DFT (r2SCAN) predicts that a Ga atom (bonded to 4 O; 3.51 Å from the defect) at interstitial H (charge -1; as a hydroxyl; nearest metals Ga at 2.4 Å, Zn at 2.6 Å, In at 2.9 Å, Zn at 3.0 Å and Zn at 3.0 Å) in amorphous mixed oxide of indium, gallium and zinc in the atomic proportions 1:3:2 (remark: such values missed their lab check; a learned potential made the glass; metals trap two of the electrons, and in HSE06 such forms are almost never as stable as charge +1; includes a lasting rearrangement of the glass) has a NQCC C_Q for Ga-71 of 9.9 MHz and an EFG asymmetry parameter η of 0.46. HISS predicts that an O vacancy near the interface of Al2O3 on 4H-SiC(0001) (0.5 Å into the amorphous Al2O3 from interface 2, the C face, (000-1), of 4H-SiC against Al2O3, at a site bonded to 1 Al + 1 C) (remark: one site in one model; one charge is only metastable; a lower structure may be missing; the same calculation in HSE06 missed its lab check) has an ε(+2/+1) − E_VBM, 4H-SiC of -0.32 eV. B2GP-PLYP-D3(BJ)//ωB97X-D3(BJ) predicts that gaseous Si(OMe)4 (name: tetramethoxysilane) (remark: not checked against measurements) has an IE_v of 10.26 eV and an adiabatic ionization energy of 9.60 eV. DD-PBE0 + transition-state theory with r²SCAN prefactors gives interstitial H in amorphous Ga-Zn oxide (Ga:Zn = 1:2) (156-atom sample no. 2) (remark: a learned potential made the glass; the activation energy is too high, to judge by measurements) a diffusion activation energy of the defect (charge state +1, 100–400 °C) of 1.49 eV and an Arrhenius pre-exponential of the diffusivity as log10(D_0 in cm²/s), q = +1, T = 100–400 °C of -2.1.